Simulation summary

crystal & space group & case & functional & remark & result \\
\hline
β-GaSe & - & Ir substituting for Ga (Ir_Ga), substituted fraction x = 1/16 & r²SCAN+D3(BJ)-ATM & doubtful & total magnetic moment per cell 0.207 μ_B; largest atomic spin magnetic moment 0.125 μ_B \\
GaAl4B3P8 & Cm & neutral Al vacancy (V_Al) (site 3 of 3), 32-atom simulation cell & PBEsol & doubtful: the cell, or its vacuum, may be too small for this result & total magnetic moment per cell 0.413 μ_B; largest atomic spin magnetic moment 0.086 μ_B \\
HfVF6 (hafnium vanadium fluoride) & Fm-3m & neutral F vacancy (Vac_F), 32-atom simulation cell & PBEsol & - & total magnetic moment per cell 13 μ_B; largest atomic spin magnetic moment 2.257 μ_B \\
SnB2TiO6 & R-3 & Bi substituting for Ti (Bi_Ti), substituted fraction x = 1/4 & r²SCAN+rVV10 & - & total magnetic moment per cell 1 μ_B; largest atomic spin magnetic moment 0.215 μ_B \\
Mg2SiO4 & P-3m1 & H substituting for O (H_O) (site 1 of 2), substituted fraction x = 1/24 & PBEsol & - & total magnetic moment per cell 1 μ_B; largest atomic spin magnetic moment 0.144 μ_B \\
U2N3 & P-3m1 & Zr substituting for U, 1 in 12 & HSE06 & - & total magnetic moment per cell 16 μ_B; largest atomic spin magnetic moment 1.375 μ_B \\
chalcopyrite MgSiP2 & I-42d & Ti substituting for Mg, 1 in 8 & LDA & - & total magnetic moment per cell 1.975 μ_B; largest atomic spin magnetic moment 1.694 μ_B \\
Sr4SSe3 & P2/c & neutral Sr vacancy (V_Sr) (next to 1 S and 5 Se), 32-atom simulation cell & PBEsol & doubtful: the moment doesn't fit the electron count, so bands are partly filled on this k-mesh & total magnetic moment per cell 1.453 μ_B; largest atomic spin magnetic moment 0.202 μ_B \\
MnS2O6F2 & P-3 & neutral F vacancy, 33-atom cell & r2SCAN & - & total magnetic moment per cell 14 μ_B \\
Y2Sc4O9 (yttrium scandium oxide) & Cm & Ti substituting for Sc (Ti_Sc) (site 3 of 4), substituted fraction x = 1/8 & r²SCAN+rVV10 & - & total magnetic moment per cell 1 μ_B; largest atomic spin magnetic moment 0.673 μ_B \\
Ga6P3AsSb2 & P3m1 & neutral Sb vacancy (V_Sb) (site 2 of 2), 36-atom simulation cell & PBEsol+D3(BJ) & doubtful & total magnetic moment per cell 0.314 μ_B; largest atomic spin magnetic moment 0.051 μ_B \\
K-Na-Bi compound K2NaBi & P63/mmc & neutral K vacancy (V_K), 32-atom simulation cell & r²SCAN+rVV10 & doubtful: the moment doesn't fit the electron count, so bands are partly filled on this k-mesh & total magnetic moment per cell 0.705 μ_B; largest atomic spin magnetic moment 0.102 μ_B \\
KYIn2Cl6 (potassium yttrium indium chloride) & R3 & neutral Cl vacancy (V_Cl) (site 2 of 2), 30-atom simulation cell & r2SCAN & - & total magnetic moment per cell 1 μ_B; largest atomic spin magnetic moment 0.159 μ_B \\
MgCd4Zn3S8 (magnesium cadmium zinc sulfide) & Cm & Cu substituting for Cd (Cu_Cd) (site 3 of 4), doped with 12.5% copper & r2SCAN & doubtful: the moment doesn't fit the electron count, so bands are partly filled on this k-mesh & total magnetic moment per cell 0.778 μ_B; largest atomic spin magnetic moment 0.323 μ_B \\
chalcopyrite AgAlS2 & I-42d & Sn substituting for Ag, 1 in 8 & r²SCAN+rVV10 & doubtful: the moment doesn't fit the electron count, so bands are partly filled on this k-mesh & total magnetic moment per cell 0.704 μ_B; largest atomic spin magnetic moment 0.188 μ_B \\
Ba3MnGe2O8 & P-3m1 & neutral Mn on the Ge site (Mn_Ge), 28-atom simulation cell & TASK & - & total magnetic moment per cell 13 μ_B; largest atomic spin magnetic moment 4.630 μ_B \\
LiNbO3-type ZnSnO3 & R3c & C substituting for O, 1 in 24 & r2SCAN & - & total magnetic moment per cell 2 μ_B; largest atomic spin magnetic moment 1.081 μ_B \\
Rb2LiFeF6 (rubidium lithium iron fluoride) & Fm-3m & Sn substituting for Fe (Sn_Fe), substituted fraction x = 1/4 & mBJ & - & total magnetic moment per cell 14 μ_B; largest atomic spin magnetic moment 4.159 μ_B \\
Ta2VO6 (tantalum vanadium oxide) & P42/mnm & Cl substituting for O (Cl_O) (site 2 of 2), substituted fraction x = 1/24 & r²SCAN+rVV10 & not the ground state & total magnetic moment per cell 11 μ_B; largest atomic spin magnetic moment 2.217 μ_B \\
ScGe2TaO8 & I-4m2 & N substituting for O (site 1 of 2), 1 in 32 & SOGGA & - & total magnetic moment per cell 0.999 μ_B; largest atomic spin magnetic moment 0.526 μ_B \\
SiN2 & Pa-3 & As substituting for Si (As_Si), substituted fraction x = 1/8 & vdW-DF-cx & doubtful: the moment doesn't fit the electron count, so bands are partly filled on this k-mesh & total magnetic moment per cell 0.756 μ_B; largest atomic spin magnetic moment 0.153 μ_B \\
Sc4InGa3N8 (scandium indium gallium nitride) & P3m1 & neutral N vacancy (V_N) (site 8 of 8), 48-atom simulation cell & r2SCAN & - & total magnetic moment per cell 1 μ_B; largest atomic spin magnetic moment 0.072 μ_B \\
In2GaAl3As6 (indium gallium aluminum arsenide) & P31m & neutral Al on the As site (Al_As) (next to 1 Al, 1 Ga and 2 In), 36-atom simulation cell & PBEsol & doubtful & total magnetic moment per cell 0.244 μ_B; largest atomic spin magnetic moment 0.029 μ_B \\
Ba2OsInO6 & Fm-3m & Na substituting for Ba, 1 in 6 & r2SCAN & not the ground state & total magnetic moment per cell 8 μ_B; largest atomic spin magnetic moment 1.498 μ_B \\